{"compound": "Ga2NpSi", "space_group": "P4/mmm, #123", "method": "r²SCAN", "net moment [μB/atom]": 0.00}
{"compound": "Li-O defect in Al6Ga30N36", "method": "VASP (PBE+U)", "level above the valence edge [eV]": 1.057, "barrier to hole capture [eV]": 0.135, "log10 of the hole capture coefficient [cm³/s]": -6.04, "radiative electron capture coefficient [10⁻¹³ cm³/s]": 0.156}